Crystal & Symmetry & Functional & Δn at 589 nm (for hν < direct E_g) & Real part of the refractive index at 589 nm (provided the direct gap exceeds the photon energy) \\
\hline
alpha-manganese molybdate & - & r2SCAN+U with independent particles and r2SCAN+U's gap, at 589 nm & 0.091 & 2.29 \\
NaCaMnO4 & Cmcm & r2SCAN+U with independent particles and r2SCAN+U's gap, at 589 nm & 0.170 & 2.24 \\
La7Nb3W4O30 & P-1 & r2SCAN with independent particles and HSE06's gap, at 589 nm & 0.149 & 2.21 \\
alpha-V2O5 & Pmmn & r2SCAN+U with independent particles and r2SCAN+U's gap, at 589 nm & 0.207 & 2.62 \\
GeSiS4 & I-4 & r2SCAN+rVV10 with independent particles and HSE06's gap, at 589 nm & 0.057 & 2.44 \\
Y3VO6 & R-3 & r2SCAN with independent particles and HSE06's gap, at 589 nm & 0.026 & 1.93 \\
cubic perovskite potassium magnesium hydride & - & r2SCAN with independent particles and HSE06's gap, at 589 nm & 0.000 & 1.81 \\
Li2BaTe2 & P-3m1 & r2SCAN+rVV10 with independent particles and HSE06's gap, at 589 nm & 0.024 & 2.42 \\
Bi2O2Se & I4/mmm & r2SCAN with independent particles and HSE06's gap, at 589 nm & 0.701 & 3.76 \\
TiSnO4 & Cmmm & r2SCAN with independent particles and HSE06's gap, at 589 nm & 0.209 & 2.23 \\
wurtzite-derived Mg2PN3 & - & r2SCAN with independent particles and HSE06's gap, at 589 nm & 0.016 & 1.99 \\
Cu2VO3(AsO4) & Cc & r2SCAN+U with independent particles and r2SCAN+U's gap, at 589 nm & 0.337 & 2.28 \\
wurtzite AlN & P63mc & r2SCAN with independent particles and HSE06's gap, at 589 nm & 0.040 & 2.02 \\
Al2AsP & P-4m2 & r2SCAN with independent particles and HSE06's gap, at 589 nm & 0.008 & 2.96 \\
rutile TiO2 & P42/mnm & r2SCAN with independent particles and HSE06's gap, at 589 nm & 0.211 & 2.56 \\
orthorhombic LuAP & - & r2SCAN with independent particles and HSE06's gap, at 589 nm & 0.032 & 1.94 \\
ZnBeTe2 & I-42d & r2SCAN with independent particles and HSE06's gap, at 589 nm & 0.042 & 2.88 \\
Ba2Cr2Ti4O13 & C2/m & r2SCAN+U with independent particles and r2SCAN+U's gap, at 589 nm & 0.166 & 2.37 \\
chalcopyrite-type CuPN2 & - & r2SCAN with independent particles and HSE06's gap, at 589 nm & 0.024 & 2.36 \\
CdBe4Te5 & I-4m2 & r2SCAN with independent particles and HSE06's gap, at 589 nm & 0.062 & 2.84 \\
rutile tin dioxide & - & r2SCAN with independent particles and HSE06's gap, at 589 nm & 0.073 & 1.97 \\
InAlO3 & P63/mmc & r2SCAN with independent particles and HSE06's gap, at 589 nm & 0.044 & 1.87 \\
barium azide (Ba(N3)2) & P21/m & r2SCAN with independent particles and HSE06's gap, at 589 nm & 0.566 & 1.90 \\
Cs2Mg2Te3 & C2/m & r2SCAN+rVV10 with independent particles and HSE06's gap, at 589 nm & 0.025 & 2.28 \\
In8SiO14 & Pmc21 & r2SCAN with independent particles and HSE06's gap, at 589 nm & 0.003 & 1.95 \\
Ta9O21(PO4) & I-4 & r2SCAN with independent particles and HSE06's gap, at 589 nm & 0.052 & 2.09 \\
SiPN3 & P21 & r2SCAN with independent particles and HSE06's gap, at 589 nm & 0.108 & 1.97 \\
MgCd4Se5 & I-4 & r2SCAN with independent particles and G0W0's gap, at 589 nm & 0.002 & 2.54 \\
YAlCO & R-3m & r2SCAN with independent particles and HSE06's gap, at 589 nm & 0.174 & 2.89 \\
calcite-type indium borate & - & r2SCAN+rVV10 with independent particles and HSE06's gap, at 589 nm & 0.084 & 1.81 \\
La2Hf2O5S2 & I4/mmm & r2SCAN with independent particles and HSE06's gap, at 589 nm & 0.022 & 2.25 \\
spinel cadmium ferrite & Fd-3m & r2SCAN+U with independent particles and r2SCAN+U's gap, at 589 nm & 0.006 & 2.56 \\